Computed values

## monoclinic Er5GeS5 [C2/m, monoclinic]
DFT-r2SCAN results
E_f: -2.15 eV per atom

## tetragonal ordered Mg0.5Zn0.5S [P-4m2, tetragonal]
r2SCAN+rVV10 results
E_f: -1.29 eV per atom

## rhombohedral ZnGaAsS [R3m, rhombohedral]
DFT-HSE06 results
E_f: -0.67 eV per atom

## tetragonal Ca2Pd2Bi [P4/mbm, tetragonal]
DFT-r2SCAN results
E_f: -0.73 eV per atom

## NdTeF [P4/nmm]
DFT-r2SCAN results
E_f: -2.91 eV per atom

## orthorhombic Cu2NiO3 [Pmmn, orthorhombic]
DFT-r2SCAN results
E_f: -0.86 eV per atom

## Ni3Zn4 [P63/m]
DFT-r2SCAN results
E_f: -0.17 eV per atom

## ilmenite-type CuVO3 [R-3, rhombohedral]
r2SCANh results
E_f: -1.90 eV per atom

## triclinic CuNbO3F [P-1, triclinic]
r2SCAN+U+rVV10 results
E_f: -2.35 eV per atom

## CaCoRuO5 [P-1]
DFT-r2SCAN results
E_f: -1.74 eV per atom

## monoclinic Cu2ZrSe3 [C2/m, monoclinic]
r2SCAN+rVV10 results
E_f: -0.88 eV per atom

## Sc3CuGa3 [C2/m]
DFT-r2SCAN results
E_f: -0.62 eV per atom